Simulation summary

| crystal | case | method | remark | ¹⁷O C_Q [MHz] |
|---|---|---|---|---|
| amorphous In-Ga-Zn-O (In:Ga:Zn = 3:2:1) | O atom (bonded to 2 In and 1 Ga; 3.99 Å from the defect) at interstitial H (charge -1; as a hydroxyl; nearest metals Zn at 2.2 Å, Zn at 2.4 Å, Zn at 2.5 Å, In at 3.0 Å and In at 3.1 Å) | LAK on r2SCAN geometries | such values missed their lab check; a learned potential made the glass; the structure isn't a minimum in HSE06; it may ionize in a larger cell; metals trap two of the electrons, and in HSE06 such forms are almost never as stable as charge +1 | 5.01 |
| amorphous In-Ga oxide (In:Ga = 1:1) | O atom (bonded to 1 In and 2 Ga at 1.83 to 2.17 Å), defect-free, quenched sample 6 | LAK on r2SCAN geometries | such values missed their lab check; a learned potential made the glass | 3.39 |